Simulation summary

HSE predicts that Ca5Mg4V6O24 (space group Fddd) has a calculated bandgap of 4.94 eV. As measured, Ca5Mg4V6O24 (Ia-3d) has an optical gap of 2.59 eV (powder, undoped, UV-vis diffuse reflectance).
r²SCAN predicts that V13S16 (space group P-1) has a calculated bandgap of 0.38 eV.
r2SCAN+U+rVV10 predicts that CuTcO4 (space group Cmcm) has a calculated bandgap of 0.83 eV.
r²SCAN predicts that Ta9In3N4 (space group P-31m) has a calculated bandgap of 0.00 eV.
HSE gives Zr24Sn7PoO64 (space group P-43m) a calculated bandgap of 4.50 eV.
HSE gives Ta5NbIr4Pt2Al4Sb2 (space group C222) a calculated bandgap of 0.68 eV.
r2SCANh predicts that Mg7Cd8SnSi16P32 (space group P2) (no spin) has a calculated bandgap of 0.75 eV.
HSE gives Tl15Sr16AuBr32Cl16 (space group Cm) a calculated bandgap of 4.29 eV.